| Formula | Symmetry | Method | Density of states at the Fermi level [per eV per atom] |
|---|---|---|---|
| Al2Cu4Zr3 | C2/m, no. 12 | r²SCAN | 0.70 |
| Al2CoFe | P4/mmm, no. 123 | r²SCAN | 0.26 |